Calculated properties

1. CsIF6 (R-3): r2SCAN (remark: doubtful) harmonic mean of the directional hole effective masses 4.489 mₑ
2. cubic CaCu4In (F-43m), under uniaxial strain of +1.5% in the [001] direction: PBEsol lowest ω_opt(Γ) (< 0 if imaginary) 102.7 cm^-1
3. tetragonal GdAgO (P4/nmm): SOGGA mean atomic volume 18.2 Å³/atom
4. cubic NbNiCo4 (F-43m): r2SCAN enthalpy of formation -0.03 eV per atom
5. hexagonal NaCdP (P63/mmc): vdW-DF3-opt1 (remark: without LO-TO splitting) ω_max(Γ) 282 cm^-1
6. orthorhombic Cu2SnSeTe2 (Cmc21): PET-OMat-S (machine-learned potential) (remark: without LO-TO splitting) ω_max(Γ) 181 cm^-1
7. In4AlAsSb4 (R3m): r2SCAN lowest ω_opt(Γ) (< 0 if imaginary) 28.11 cm^-1
8. monoclinic ScInAl2N4 (P2/m): PBEsol bulk modulus K 223 GPa
9. tetragonal CaTiPt2Ga (I-4m2): r2SCAN mean atomic volume 19.1 Å³/atom
10. tetragonal TaPd2Zn (P4/mmm): MACE-MPA-0 (machine-learned potential) lowest ω_opt(Γ) (< 0 if imaginary) 88.33 cm^-1
11. monoclinic NaGaAs (C2/m): HSE12 lowest ω_opt(Γ) (< 0 if imaginary) 85.08 cm^-1
12. Lu2Ni2GeSi (P-6m2): PET-OMat-S (machine-learned potential) mean atomic volume 16.9 Å³/atom
13. tetragonal Hf3V3C5N (P4/mmm): MACE-MPA-0 (machine-learned potential) G_VRH 162.9 GPa, isotropic Young's modulus in the Voigt–Reuss–Hill (VRH) scheme 403.3 GPa, elastic stiffness c11 470.0 GPa, elastic stiffness c12 190.1 GPa, elastic stiffness c13 101.8 GPa, elastic stiffness c33 584.2 GPa
14. rhombohedral K5H4F (R-3m), [0001]–[11-20] shear strain: +1.2%: PBEsol E(ε) − E(0) 0.128 meV per atom, shearing stress (τ) 0.162 GPa
15. rhombohedral SrPtAuZn (R3m): MACE-MPA-0 (machine-learned potential) mean atomic volume 23.2 Å³/atom
16. tetragonal CdHfN2 (I41/amd): PET-OMat-S (machine-learned potential) elastic stiffness c44 92.54 GPa, ν (Hill average) 0.291, vL (polycrystal) 5.238 km s⁻¹, aggregate shear-wave velocity VS 2.845 km s⁻¹, elastic-constant Debye temperature TD 402.7 K
17. orthorhombic Ga3Al2AsSb4 (Imm2), under uniaxial strain of -1.5% in the [010] direction: r2SCAN mean atomic volume 27.5 Å³/atom
18. hexagonal ScSb (P63/mmc), at a pressure of 0.5 GPa: PBEsol electronic density of states near the Fermi level (within about 0.2 eV) 0.243 states/eV per atom, mean carrier speed at the Fermi energy 5.078 10⁵ m/s, direction-averaged ωp 2.745 eV, in-plane Drude plasma frequency 2.943 eV, ωp ∥ c 2.298 eV, direction-averaged ρλ 39.17 10⁻¹⁶ Ω m²
19. cubic Mg3CdTe4 (P-43m), under uniaxial strain of -1% in the [111] direction: WC mean atomic volume 33.9 Å³/atom
20. monoclinic Sn2Bi2Te2S3 (Cm): PBEsol mean atomic volume 29.5 Å³/atom
21. Sr4CdHgAs4 (Cm): HSE06 theoretical density 5.514 g/cc, mean nearest-neighbor separation 2.886 Å, a-axis length 16.96 Å, lattice parameter b 4.462 Å, c 7.664 Å, β (conventional cell) 90.09 deg
22. trigonal Na2TiF6 (P-31m): r2SCAN+D3(BJ)-ATM average ε∞ 2.171, direction-averaged n(0) 1.474, optical anisotropy Δn (ne − no) 0.009 [observed: Na2TiF6 (hexagonal, P321): refractive index 1.419 (at 589 nm, in the basal plane)]
23. monoclinic Cu2ZnSiSSe3 (Cm), under biaxial strain of -0.8% in the (001) plane: r2SCAN E(ε) − E(0) 0.750 meV per atom, average in-plane stress (tensile positive) -0.752 GPa
24. tetragonal ZnO (I4cm), -4.5% (110) biaxial strain, out-of-plane dimension fixed: CHGNet 0.3.0 (machine-learned potential) E(ε) − E(0) 47.20 meV per atom, average in-plane stress (tensile positive) -13.61 GPa